DFT results

Crystal  Space group  Functional  Result
CrPSe2S2  C2/m  r²SCAN+rVV10  band centre from the valence band top (filled shells, S 3p) -3.87 eV
MgTi2Pt9  P4/mmm  DFT (r2SCAN)  nearest neighbours (Ti–Pt) 2.69 Å; nearest neighbours (Pt–Pt) 2.75 Å; nearest neighbours (Mg–Pt) 2.77 Å